Simulation summary

LDA predicts that BaSrLa₂F₁₀ (space group I4/mmm) has a calculated energy band gap of 5.4 eV.
HSE predicts that Zn at the Pt position (Zn_Pt) (next to 4 Pt and 8 Ti) in Ti₅Pt₃ (space group Cmmm) (1 in 12) has a density of electronic states g(E) within roughly 0.4 eV on either side of the Fermi level of 0.728 states/eV per atom.
HSE predicts that Ge at the Al position (Ge_Al) (site 1 of 2) in GaAl₄As₃Sb₂ (space group I4̄m2) (1 in 20) has a calculated largest gap near EF of 1.123 eV and a calculated occupied-unoccupied gap of 0.000 eV.
WC predicts that the (001) surface of WPt8 (space group I4/mmm) (7.8 Å film) has a density of electronic states g(E) within roughly 0.2 eV on either side of the Fermi level of 1.164 states/eV per atom.
GGA-PBEsol gives Zr₄Ta₂C₅ (space group C2/m) a density of electronic states g(E) within roughly 0.4 eV on either side of the Fermi level of 0.288 states/eV per atom, a Hill-averaged shear modulus GH of 158.3 GPa, a VRH-averaged elastic modulus E of 385.1 GPa, a VRH Poisson's ratio of 0.216, a longitudinal sound velocity vl (polycrystalline) of 6.957 km/s and a shear sound speed (polycrystalline) of 4.186 km/s.
GGA-PBEsol gives the (101̄1) surface plane of Ta₁₂Cr (space group R3̄m) (4.6 Å film) a specific surface energy of 2.6 J m-2.
r2SCAN-L predicts that the (110) surface of WNi3Zn2 (space group P4/mmm) (5.6 Å film) has a WF of 4.5 eV.
r²SCAN predicts that SnPb₃GeSi (space group Cm) has a density of 7.016 g/cm3, a mean nearest-neighbour (NN) spacing of 2.607 angstrom, an a-axis lattice constant of 15.00 angstrom, a lattice parameter b of 4.531 angstrom, a c-axis lattice parameter of 6.472 angstrom and a lattice angle β of the conventional cell of 115.2 deg.
r²SCAN gives Sc3C2Sb (space group P63/mmc) an a-axis lattice constant of 3.364 angstrom and a c-axis lattice parameter of 20.34 angstrom.
HSE predicts that SrPt₃P (space group C2/m) (remark: doubtful: the cell's symmetry or starting geometry may have kept it from a lower structure) has a density of electronic states g(E) within roughly 0.4 eV on either side of the Fermi level of 0.318 states/eV per atom.
GGA-PBEsol gives Sb at the Se position (Sb_Se) in SrAu₂SiSe₄ (space group I222) (6.25% Sb) (remark: doubtful: it relaxed to a cell whose proportions differ from the given one's by over 8%) a calculated largest gap near EF of 0.205 eV and a calculated occupied-unoccupied gap of 0.000 eV.
HSE predicts that Rb at the Cs position (Rb_Cs) in CsF₂ (space group I4/mmm) (1 in 18) has an a-axis lattice constant of 4.188 angstrom, a c-axis lattice parameter of 17.45 angstrom, an average nearest-neighbor distance at the 9-coordinate dopant site of 3.189 angstrom and a volumetric strain based on volume per atom of -0.589 %.
MVS gives the (110) surface plane of ZrPdIn₂ (space group P4/mmm) (9.1 Å film) a calculated energy band gap of 0.0 eV.
GGA-PBEsol predicts that Zr5Zn4Ga (space group P4/mmm) has a formation enthalpy of -0.3 eV per atom.
r²SCAN gives the (100) surface plane of Cd₄HgSeTe₄ (space group Imm2) (6.8 Å film) a calculated lowest direct band-gap energy E_dir of 1.653 eV.
GGA-PBEsol predicts that WCo₅PtAl (space group Amm2) has a calculated energy band gap of 0.0 eV.
MACE-MPA-0 (machine-learned potential) predicts that As at the Fe position (As_Fe) in L10 NiFe (space group P4/mmm) (1 in 16) has a substitutional energy of 0.1 eV.
v2-sregTM gives Rb at the Ba position (Rb_Ba) (10-fold site) in Ba₂RhPdGa (space group P4/nmm) (12.5% Rb) a density of electronic states g(E) within roughly 0.4 eV on either side of the Fermi level of 0.481 states/eV per atom.
HSE12 predicts that the (100) surface of ZrSnS4 (space group P21) (18.7 Å film) has a calculated lowest direct band-gap energy E_dir of 1.674 eV.
MS1 gives a neutral N vacancy (V_N) (site 5 of 6) in Ga₂B₅N₆As (space group Cm) (42-atom cell, from the pure elements) (remark: doubtful: it includes the strain energy of another functional's geometry) a defect formation energy of 2.8 eV.
WC gives neutral Ag on the Zn site (Ag_Zn) (14-fold site) in Rh₂AgZn₃ (space group Cmmm) (24-atom cell, from the pure elements) (remark: doubtful: it includes the strain energy of another functional's geometry) a defect formation energy of 1.2 eV.
PET-OMAD-S (machine-learned potential) predicts that Hf₈AlGa₃S₂ (space group P1) has an average volume per atom of 18 Å3/atom.
LDA gives the (100) surface plane of SrAu₅Ga (space group I4̄m2) (10.7 Å film) a WF of 4.9 eV.
r²SCAN gives neutral Zn on the Ge site (Zn_Ge) in Zn₂SiGeP₄ (space group I4̄) (40-atom cell) a calculated largest gap near EF of 1.374 eV and a calculated occupied-unoccupied gap of 0.000 eV.
GGA-PBEsol predicts that the (010) surface plane of Cd₃ZnS₂Se₂ (space group Amm2) (10.5 Å film) has a mean nearest-neighbour (NN) spacing of 2.451 angstrom, a slab thickness d between the centres of the outermost atoms of 10.28 angstrom and a shortest interatomic contact of 2.384 angstrom.
LDA gives Pb₄Cd₂Sn₂AsTe₇ (space group Cm) (middle pair) an E_int of the pair (< 0 for attraction) of 0.012 eV.
BLYP gives InGa₄AlSb₆ (space group Cm) (remark: doubtful: the gap is so narrow that the bands may be crossed or inverted) a calculated energy band gap of 0.0 eV.
r²SCAN gives a neutral Fe vacancy (V_Fe) in LiMgFeO₃ (space group C2) (36-atom cell) a calculated largest gap near EF of 0.631 eV and a calculated occupied-unoccupied gap of 0.631 eV.
r²SCAN predicts that Ti₃Fe₅RuSi₃ (space group Imm2) has an average distance d_avg from Ru to the 8 nearest atoms of 2.504 angstrom.
r2SCAN+rVV10 gives Cu substituting for Co in TiMnCo4 (space group F-43m) (1 in 16) (remark: doubtful) a density of electronic states g(E) within roughly 0.4 eV on either side of the Fermi level of 0.848 states/eV per atom, a spin polarization near the Fermi level of -46.93 %, a M_tot per cell of 35.83 μ_B and a largest local magnetic moment (spin contribution) of 3.792 μ_B.
GGA-PBEsol predicts that RhPdCuIn (space group F4̄3m) has a formation enthalpy of -0.3 eV per atom.
r²SCAN predicts that the (110) surface of Ti2TaBi (space group P4/mmm) (7.4 Å film) has a mean nearest-neighbour (NN) spacing of 2.794 angstrom, a slab thickness d between the centres of the outermost atoms of 5.899 angstrom and a shortest interatomic contact of 2.703 angstrom.